Simulation summary

1. Al$_7$InP$_6$As$_2$ (space group C2): HSEsol (remark: doubtful: it includes the strain energy of another functional's geometry) formation energy referenced to the I212121 phases of In$_4$P$_3$As and Al$_4$P$_3$As 4.632 meV per atom
2. AlIn$_7$P$_6$As$_2$ (space group C2): PBE+rVV10L (remark: doubtful: it includes the strain energy of another functional's geometry) formation energy referenced to the I212121 phases of In$_4$P$_3$As and Al$_4$P$_3$As 2.135 meV per atom